Computed values

Formula, Symmetry, Case, Functional, Remark, Surface energy [J/m2]
AgSr4, I4/m, "(001) surface plane, 8.1 Å thick film", rev-vdW-DF2, doubtful: it includes the strain energy of another functional's geometry, 0.51
BaN4WZr, P21/m, "(110) surface plane, 8.0 Å thick film", HSE12s, doubtful: it includes the strain energy of another functional's geometry, 0.85
AuNbSe2, P63/mmc, "(11-20) surface plane, 8.5 Å thick film", r2SCAN+SOC, doubtful: it includes the strain energy of another functional's geometry, 0.93
In3Se, R-3m, "(10-10) surface plane, 3.4 Å thick film", r²SCAN, -, 0.35
P3Y2Zr, I4/mmm, "(100) surface plane, 7.7 Å thick film", r²SCAN, -, 1.53
Ni2SeTe2, P-1, "(001) surface plane, 5.0 Å thick film", HSEsol, doubtful: it includes the strain energy of another functional's geometry, 0.33
CoGe2, C2/m, "(100) surface plane, 3.6 Å thick film", HISS, doubtful: it includes the strain energy of another functional's geometry, 1.25
Cs2I6Po, Fm-3m, "(111) surface plane, 20.3 Å thick film", GAM, -, 0.06
Ta5Ti2, I4/mmm, "(100) surface plane, 8.2 Å thick film", SevenNet-l3i5 (machine-learned potential), -, 2.01
CuRh3, R-3m, "(11-20) surface plane, 4.0 Å thick film", BEEF-vdW, doubtful: it includes the strain energy of another functional's geometry, 2.14
Cd4SnS5, I4/mmm, "(100) surface, 7.7 Å film", r²SCAN, -, 0.49
Mg5Sc4, I4/mmm, "(101) surface plane, 8.4 Å thick film", MACE-MPA-0 (machine-learned potential), -, 1.07